beta-silicon nitride, Ti_Si–Al_Si pair, charge 0, spin 1/2, about C1 symmetry, nucleus: Ti with 4 N at 1.83 to 1.89 Å, part of the defect, 4.48 Å from the atom with the most spin by PBEsol on HSE06 geometries (remark: not checked against measurements) → quadrupole coupling constant eQV_zz/h for titanium-47 -21.9 MHz
Co (space group P63/mmc), C migration by the interstitial mechanism, ferromagnetic by r²SCAN on rescaled RPBE geometries (remark: the same calculation in RPBE missed its lab check on diffusivities; this functional tends to overestimate metals' moments) → diffusion barrier in the (001) plane without zero-point correction 1.23 eV, ZPE-corrected migration energy for diffusion in the (001) plane, ZPE from RPBE 1.19 eV
cubic molybdenum (Mo) (space group Im-3m), randomly distributed W_Mo substitutional defects, defect-to-lattice-site ratio 12.0:100 by r²SCAN on PBEsol geometries → rough proportion of the projected density of states (PDOS) at the Fermi energy due to molybdenum 89 %, rough proportion of the projected density of states (PDOS) at the Fermi energy due to tungsten 11 %
4H-SiC (space group P63mc), P on C's site next to Ti on Si's site, 4H polytype, charge 0, spin 1/2, on the quasi-cubic site of C and the quasi-cubic site of Si, about Cs symmetry, nucleus: Si with 4 C at 1.84 to 1.94 Å, 2.69 Å from the atom with the most spin, mean of 2 alike by PBEsol on HSE06 geometries (remark: not fully relaxed) → ∫(ρ↑ − ρ↓) dV over the atom's Voronoi cell 0.029 electrons
initially clean InP(110) after adsorption of 2.0 O atoms per nm², removal of one surface atom as PO(g), cell area 1.47 nm² by rev-vdW-DF2//r²SCAN+rVV10 (remark: not checked against measurements; a rebuilt layer, which a real surface needn't reach; an upper bound) → E_rem, lowest value among the sites found, any ligands sourced from the surface 4.58 eV
a-InGaZnO (In:Ga:Zn = 3:2:1), O atom (neighbours Ga at 1.86 Å (which has 4 O), In at 2.19 Å (6 O), In at 2.36 Å (6 O), In at 2.54 Å (6 O)), melt-quench model no. 8, without defects, 1 eV smearing, energy calibration from the experimental ZnO peak position by r²SCAN with half a core hole (remark: such values missed their lab check; a learned potential made the glass) → photon energy at which the O K-edge absorption cross section first reaches 0.25 Mb 531.55 eV, O K-edge XAS centroid (528–548 eV) 538.44 eV, energy of the 1st of 3 peaks in the oxygen K-edge X-ray absorption spectrum 533.9 eV, O K-edge NEXAFS peak energy (2nd peak out of 3) 536.6 eV, position of the 3rd of 3 oxygen K-edge X-ray absorption peaks 544.7 eV
amorphous HfSiO4, reaction Hf-O + CH3OH → Hf-OCH3 + H-O of one molecule with one Hf-O bond, at one 1.98 Å bond picked for a low transition state, with the attacked Hf bonded to 6 O, and the leaving O to 1 Si and 1 Hf at an angle of 142° to the bond by r²SCAN+rVV10 (remark: a learned potential made the glass; other bonds change too) → ZPE correction to the energy of the unreacted molecule next to the bond (relative to the free gas and bare glass) 0.13 eV
adsorbate-free NiAl(110), ordered monolayer of the phosphonic acid C11H25O3P (R-PO(OH)2 → RPO3H* + ½ H2, R = undecyl), grafting density 4.33 molecules/nm², 1 per simulation cell by rev-vdW-DF2 (remark: not checked against measurements) → grafting energy per molecule from the vapour onto the ungrafted surface (favourable when negative) -3.20 eV, areal reaction energy ΔE/A (uncoated surface and gas as reference, ΔE < 0 favorable) -13.8 eV/nm², WF of the uncoated surface 4.95 eV
cleavage of the Si–O bond in the Zr silicate model cluster SiF3-OZr(OH)3 by aqueous H3PO4, 3 additional explicit H₂O, etchant at 1 mol L⁻¹, associative reaction path by r²SCAN-D4/SMD//B3LYP-D4 (remark: this method missed its lab check; the change with temperature is unreliable; rough, as its top isn't a saddle; the metal has fewer neighbors than in many solids, so may react far more easily than its film; the metal may hold too few waters; forms with a further bridge, which can be much lower, were left out) → log₁₀(k_TST/s⁻¹) per bond (80 °C, [etchant] = 1 M) 4.5, log₁₀(k_TST/s⁻¹) per bond (160 °C, [etchant] = 1 M) 6.2
the reaction Hf(N(CH3)2)Cp(NH)* → Hf(HN(CH3)2)CpN* on Hf/N-terminated HfN(100) by rev-vdW-DF2 (remark: this method missed its lab check) → activation energy from the adsorbed reactant 2.81 eV
the reaction Si3H8* → SiH3SiHSiH3* + H* on Si-terminated NbSi2(10-12) precovered with 9.1 Cl per nm², 1.53 nm² cell by optB88-vdW//rev-vdW-DF2 (remark: the same calculation in rev-vdW-DF2 missed its lab check on clean surfaces' barriers; the layer has a lower arrangement that the search missed; the barrier may be too high, as the path starts above the reactants' lowest state; the surface itself rearranges; the layer rearranges into a higher form than its reference, and a lower one may exist; the search may have missed a lower arrangement of the layer; may include a further rebuilding of the surface; it binds differently on the clean surface) → transition-state destabilisation relative to the clean surface, both energies referenced to the gas (positive = less stable) 2.62 eV
amorphous oxide of In and Ga in the atomic ratio 1:1, In atom (neighbours O at 2.12, 2.14, 2.15 and 2.23 Å; H at 1.80 Å; nearest metal In at 3.24 Å; 1.8 Å from the defect) at an O vacancy holding two H (charge 0; as two H on metals; the missing O was bonded to 2 In and 2 Ga; nearest metals Ga at 2.2 Å, Ga at 2.2 Å, In at 2.3 Å, In at 2.8 Å and In at 3.4 Å) by r2SCAN (remark: not checked against measurements; a learned potential made the glass; with the core hole its sign may differ) → initial-state contribution to the In 1s binding energy shift from the average over In atoms in the defect-free film 0.35 eV, In 1s binding energy shift in the initial-state approximation, relative to the same atom without the defect -0.01 eV
reaction Al(hfac)I2* → Al(hfac)I* + I* on Al/Cu-terminated θ-CuAl2(101), hfac: hexafluoroacetylacetonate by RPBE//rev-vdW-DF2 (remark: this method puts whole depositions too far uphill) → Δ_rE for separately adsorbed species -0.76 eV
a-InGaZnO (In:Ga:Zn = 1:2:1), O atom (bonded to 2 Ga and 1 Zn; 2.76 Å from the defect) at interstitial H (charge -1; as a hydroxyl; nearest metals Zn at 2.5 Å, Ga at 2.5 Å, Ga at 2.6 Å, Zn at 2.9 Å and Ga at 3.1 Å) by LAK on r²SCAN geometries (remark: such values missed their lab check; a learned potential made the glass; it may ionize in a larger cell; metals trap two of the electrons, and in HSE06 such forms are almost never as stable as charge +1; includes a lasting rearrangement of the glass) → nuclear quadrupole coupling constant C_Q of ¹⁷O 4.90 MHz
amorphous oxide of In and Ga in the atomic ratio 1:5, Ga atom (bonded to 4 O; 2.99 Å from the defect) at an O vacancy with two H 3.9 and 4.1 Å away (charge 0; as two H on metals; the missing O was bonded to 3 Ga; the metals nearest to the vacant site are Ga at 2.1 Å, Ga at 2.1 Å, Ga at 2.8 Å, Ga at 2.9 Å and Ga at 2.9 Å) by LAK on r²SCAN geometries (remark: such values missed their lab check; a learned potential made the glass; includes a lasting rearrangement of the glass) → NQCC C_Q for Ga-71 21.5 MHz
one Hf atom on free-standing monolayer 1H-MoSe2 with O in place of one Se of the upper face by rev-vdW-DF2 on r²SCAN+rVV10 geometries (remark: not checked against measurements; the highest hop lies on one face, not in the crossing; leaving the opening costs more; at its deepest site the atom has taken the place of one Mo, which it pushed off; a lower state that displaces an atom of the sheet isn't counted) → penetration barrier through the sheet from the most stable site 1.93 eV
amorphous In-Zn oxide (In:Zn = 1:5), O atom (bonded to 4 Zn; 3.19 Å from the defect) at an O vacancy holding two H (charge +2; as one H on metal and a hydroxyl; the missing O was bonded to 2 In and 2 Zn; nearest metals Zn at 1.9 Å, Zn at 1.9 Å, In at 2.6 Å, In at 2.9 Å and Zn at 3.3 Å) by HSE06 on r²SCAN geometries (remark: such values missed their lab check; a learned potential made the glass) → nuclear quadrupole coupling constant C_Q of ¹⁷O -1.03 MHz
tetragonal AlInP2 (space group P-4m2), Mn_i by r2SCAN → manganese Bader net charge at a total defect charge of +2 0.94 e, manganese Bader net charge at a total defect charge of +1 0.76 e, manganese Bader net charge at a total defect charge of 0 0.58 e
amorphous In-Zn oxide (In:Zn = 1:2), H atom (neighbours Zn at 1.62 Å (which has 3 O), In at 2.04 Å (4 O); nearest O at 2.53 and 2.62 Å) at an O vacancy holding two H (charge 0; as two H on metals; the missing O was bonded to 1 In and 3 Zn; nearest metals Zn at 1.8 Å, In at 1.8 Å, Zn at 2.2 Å, Zn at 2.7 Å and In at 3.2 Å) by HSE06 on r²SCAN geometries (remark: such values missed their lab check, which had only other elements; a learned potential made the glass) → ²H NMR quadrupolar coupling parameter C_Q 0.049 MHz, electric-field-gradient (EFG) asymmetry η 0.64
near-interface Si dangling bond (back bonds: 2 Si, 1 O) in HfO2 on Si(001), 0.4 Å into the Si from interface 1, the upper (001) face of Si against HfO2, total charge 0, reaction: Si• + NH3 → Si-NH2 + H by r²SCAN + transition-state theory with a kT/h prefactor (remark: one path at one site in one model; the bonds that change differ from those named; the released atom ends up bonded, not free; the products have a lower arrangement; not checked against measurements) → log10(k_reverse [s⁻¹]) at 125 °C, incl. ZPE 8.2, log10(k_reverse [s⁻¹]) at 400 °C, incl. ZPE 10.3
SiHCl3(ads) → SiHCl2(ads) + Cl(ads) on Si-terminated IrSi(011), axes b < a < c, at an Ir precoverage of 19.1 nm⁻², A = 1.57 nm² by rev-vdW-DF2 (remark: this method missed its lab check on clean surfaces' barriers; the surface itself rearranges; it may split as it lands; the saddle is mainly another motion than the bond's breaking) → activation energy from the adsorbed reactant 0.22 eV
Zn-Hf co-doped h-BN-like AlN (8.33% Zn, 8.33% Hf of cation sites), constrained to be planar, pinned to the wurtzite polymorph's (0001) surface mesh, biaxial in-plane strain of -1%, cation disorder from a single Al40Zn4Hf4N48 SQS by r²SCAN+rVV10 (remark: not checked against measurements) → lattice constant a 3.130 Å, lattice constant c 4.588 Å
fluorinated m-ZrO2(-111) with 18.0 F/nm², ligand transfer F* + BCl3 → Cl* + BFCl2, which hands Cl to a top Zr atom (originally bonded to 5 F and 3 O; already with 1 Cl in place of as many F), cell area 1.33 nm² by rev-vdW-DF2//r²SCAN+rVV10 (remark: not checked against measurements; the starting surface has a lower form; the surface is metastable, as it has a lower form) → initial-state adsorption energy E_ads (negative values indicate binding) -0.34 eV, ΔE_rxn (separated reactants → separated products, lowest-energy surface configuration found) -0.01 eV
single W adatom on hydroxylated monoclinic HfO2(-111), with 2.3 terminal OH and 2.3 bridging OH per nm², adsorbed without reacting with the surface by rev-vdW-DF2 (remark: the same calculation in r2SCAN+rVV10 missed its lab check; rests on an intact structure that is metastable against reacting with the surface) → E_b = E_slab + E_atom − E_slab+atom 2.69 eV